Calculated properties

polar orthorhombic (Pca21) ZrO2 with Si on 3.12% of the cation sites (stress-free, one quasi-random Zr31SiO64 cell, uniform polarization reversal through the tetragonal structure) was studied in PBEsol (remark: not checked against measurements), where its polarization switching barrier equals 14.2 meV per formula unit, its relative energy of the reversed state (initial state = 0, dopants not redistributed) equals 0.2 meV per formula unit and its P_s along c (ΔP/2) equals 48.9 μC/cm².
Within PBEsol ΔSCF on r²SCAN+rVV10 geometries, an Al atom (bonded to 3 Cl, and to F of the surface) of intact adsorbed AlCl3 on amorphous Al2O3 surface at a coverage of 7.2 F atoms per nm² (at a coverage of 0.90/nm²) (remark: not checked against measurements; one small patch, and a learned potential made the glass; the surface is metastable, as it has a lower form; a bond of the surface opens) is found to have an Al 2p3/2 binding energy shift relative to Al bonded to 3 Cl in gas-phase AlCl3 of -0.98 eV.